| Crystal | Space group | Method | Remark | Result | experiment |
|---|---|---|---|---|---|
| C(100) (Fd-3m) grown on Cu2CdSnS4(001) (I-42m) | - | r²SCAN+rVV10 | - | W_sep 1.26 J m⁻²; shortest interfacial contact distance 1.92 Å | - |
| MgI2(0001) (P-3m1) grown on KCuO2(010) (Cmcm), lattice match 2 | - | r²SCAN+rVV10 | - | W_sep 0.131 J m⁻²; shortest interfacial contact distance 3.44 Å; interface dipole 0.225 eV | - |
| two-layer Bi3Se4 slab | - | r²SCAN+rVV10 | this method failed a lab check: work of separation | work of separation W_sep 0.312 J m⁻² | - |
| VN(100) (Fm-3m) contact on Ba2SnO4(001) (I4/mmm) | - | r²SCAN+rVV10 with HSE06 band edges | this method failed a lab check: a barrier's change between two metals on one substrate | electron barrier height 1.01 eV; hole barrier height 3.41 eV | - |
| rock-salt NbC | Fm-3m | DFT (r2SCAN) | - | density 7.74 g cm⁻³; energy above the lowest-energy combination of other phases 8 meV/atom; cohesive energy per atom 7.65 eV atom⁻¹; density of states at the Fermi level 0.35 per eV per atom | density = 7.8 g/cm³ (face-centred cubic), cohesive energy = 8.25 eV per atom (NaCl type) |
| In0.6875Ga0.3125As/Al0.3125Ga0.6875As0.5Sb0.5 on InP(001) | - | HSE06+SOC | - | conduction band offset (Al0.3125Ga0.6875As0.5Sb0.5 relative to In0.6875Ga0.3125As) 0.863 eV; valence band offset (In0.6875Ga0.3125As relative to Al0.3125Ga0.6875As0.5Sb0.5) -0.189 eV; calculated band gap of In0.6875Ga0.3125As 0.477 eV; calculated band gap of Al0.3125Ga0.6875As0.5Sb0.5 1.15 eV | - |
| Pt(110) (Fm-3m) contact on LaTaO4(100) (P2_1/c) | - | r²SCAN+rVV10 with HSE06 band edges | this method failed a lab check: a barrier's change between two metals on one substrate | electron barrier height 1.42 eV; hole barrier height 3.58 eV | - |
| CdGeN2 | Pna21 | hybrid DFT (HSE06) | or more | HSE06 minimum direct CB1–CB2 splitting near the CBM 3 eV | - |
| CdI2/WSSe bilayer | - | r²SCAN+rVV10 with HSE06 band edges | this method failed a lab check: barrier for holes | valence band offset (WSSe relative to CdI2) 1.45 eV | - |
| Mo0.5W0.5Se2/PtSeTe bilayer | - | r²SCAN+rVV10 with HSE06 band edges | - | conduction band offset (Mo0.5W0.5Se2 relative to PtSeTe) 0.0889 eV | - |
| Cd(0001)/MgCO3(10−14) interface | - | r²SCAN+rVV10 | - | interfacial distance 3.00 Å | - |
| Au(111) (Fm-3m) grown on BaO2H2(001) (P2_1/c) | - | r²SCAN+rVV10 | - | shortest interfacial contact distance 2.22 Å; interface dipole 1.73 eV | - |
| Pd(100) (Fm-3m) contact on Zn2SnO4(001) (Imma) [spinel (100)] | - | r²SCAN+rVV10 with HSE06 band edges | this method failed a lab check: a barrier's change between two metals on one substrate | electron barrier height 0.612 eV; hole barrier height 2.20 eV | - |
| Pm-3m CsPbCl3(110) on I-42d CuInSe2(110) | - | r²SCAN+rVV10 | - | W_sep 0.366 J m⁻²; shortest interfacial contact distance 2.48 Å; interface dipole -0.964 eV | - |
| Pnnm InS(100) on P21/m In6S7(101), fit 2 | - | r²SCAN+rVV10 with HSE06 band edges | - | valence band offset (InS relative to In6S7) -1.63 eV; conduction band offset (InS relative to In6S7) -0.449 eV | - |
| AlGaN (Al fraction 0.5)/AlGaN (Al fraction 0.625) heterojunction on a (0001) AlN substrate | - | HSE06+SOC | this method failed a lab check: barrier for holes | valence band offset (Al0.5Ga0.5N relative to Al0.625Ga0.375N) 0.155 eV | - |